Simulation summary

r2SCAN meta-GGA run on WTi3C4 (Amm2) finished: lowest optical phonon at the zone centre (negative if imaginary) = 127.6 cm⁻¹
DFT (PBEsol) run on In3GaP4 (Amm2) finished: volume = 24.0 Å³ per atom
r2SCAN+D3(BJ) run on Ga2AsSb (P3m1), uniaxially strained by +1.2% along [11-20] finished: energy relative to the unstrained cell = 0.995 meV/atom, uniaxial stress, positive in tension = 1.052 GPa
DD-r2SCANH run on BaSnO2 (Pmmn) finished: calculated band gap = 2.80 eV